Calculated properties

* MgO₆Ta₂ (space group P321), at 600 K: r²SCAN 50% thermal conductivity accumulation frequency 55 cm-1, 90% thermal conductivity accumulation frequency 155 cm-1
* HP2-S₂Si, at 300 K: r²SCAN 50% thermal conductivity accumulation frequency 45 cm-1, 90% thermal conductivity accumulation frequency 167 cm-1
* Ca2BiO2(AsO4) (space group Cmc21), at 600 K: r²SCAN 50% thermal conductivity accumulation frequency 46 cm-1, 90% thermal conductivity accumulation frequency 343 cm-1
* V2MoSiO6 (space group P1), at 300 K: r2SCAN+U 50% thermal conductivity accumulation frequency 90 cm-1, 90% thermal conductivity accumulation frequency 171 cm-1